Computed values

Cu₃O₂ (R-3m), (0001) face, outermost layer O, subsurface 3 Cu by r2SCAN → mean in-plane tensile surface stress 0.2 N/m
TlCuHfS₃ (Cmcm), (010) face, outermost layer Tl, subsurface 2 S by r2SCAN → mean in-plane tensile surface stress 0.2 N/m
TaMoO4 (I41md), (100) surface, ending in O over TaMoO2 by r²SCAN+U → mean in-plane tensile surface stress -3.5 N/m
Mn₃AuN (Pm-3m), (110) face, outermost layer half a layer of Mn, subsurface MnAuN by r2SCAN → mean in-plane tensile surface stress 0.4 N/m
BaLaPt₂Zn₂ (P-3m1), (10-11) face, outermost layer half a layer of Ba, subsurface Zn by r2SCAN → mean in-plane tensile surface stress 0.8 N/m
SmMnSi₂ (Cmcm), (150) face, outermost layer Mn, subsurface 2 Si by r2SCAN → mean in-plane tensile surface stress 0.6 N/m
TmNiSi2 (Cmcm), (001) surface, ending in TmNiSi2 over TmNiSi2 by r2SCAN → mean in-plane tensile surface stress 2.6 N/m
Sr2Rh5B4 (Fmmm), (010) surface, ending in half a plane of Sr2Rh over 2 B by r2SCAN → mean in-plane tensile surface stress 0.8 N/m
pyrite-type GeN2 (Pa-3), (210) surface, ending in half a plane of N over half a plane of Ge, half a plane of N and N by r2SCAN → mean in-plane tensile surface stress -1.3 N/m
YbPd (Pm-3m), (100) face, outermost layer half a layer of Pd, subsurface Yb by r2SCAN → mean in-plane tensile surface stress -0.8 N/m
Ba₂Ge₂Te₅ (Pna2₁), (100) face, outermost layer Te, subsurface Ge and Te by r²SCAN+rVV10 → mean in-plane tensile surface stress 0.9 N/m
Hf₂(CN₂)N₂ (P-3m1), (0001) face, outermost layer N, subsurface Hf by r2SCAN → mean in-plane tensile surface stress 8.9 N/m
ZrFe4Si2 (Pnnm), (010) surface, ending in half a plane of Zr over Fe by r2SCAN → mean in-plane tensile surface stress 0.9 N/m
Ca₃Ga₄ (Immm), (103) face, outermost layer Ca, subsurface Ga by r2SCAN → mean in-plane tensile surface stress 0.5 N/m
Cr₂Te₃ (P-31c), (0001) face, outermost layer half a layer of Cr, subsurface 3 Te by r2SCAN → mean in-plane tensile surface stress 0.4 N/m
PdAuBi2 (P-3m1), (10-10) surface, ending in Bi over PdAu by r2SCAN → mean in-plane tensile surface stress 0.6 N/m